Simulation summary

δ-MoN (P63mc) was studied in DFT-PBE (remark: doubtful: it includes the strain energy of another functional's geometry), where its E_f equals -0.6 eV/atom. As measured, MoN (phase not stated) has a formation enthalpy of -17 kcal/mol.

ordered VGe0.5Si1.5 (C2, no. 5) was studied in MS2, where its density of electronic states g(E) within roughly 0.2 eV on either side of the Fermi level equals 0.466 states/eV per atom.

AsGaInN (I212121, no. 24) was studied in DFT-r2SCAN, where its GH equals 46.08 GPa, its modulus of elasticity (Hill average) equals 119.2 GPa, its isotropic Poisson ratio (VRH) equals 0.294, its theoretical Vickers hardness (Hv, empirical model) equals 6.958 GPa, its longitudinal sound velocity vl (polycrystalline) equals 5.099 km/s and its transverse elastic wave velocity in the polycrystal equals 2.756 km/s.

Within DFT (LDA), ordered Mg0.2Zn0.8O (Cm, no. 8) (under biaxial strain of -3.6% in the (100) plane, other dimensions fixed) is found to have an orientationally averaged effective hole mass (harmonic average) of 0.590 m_e.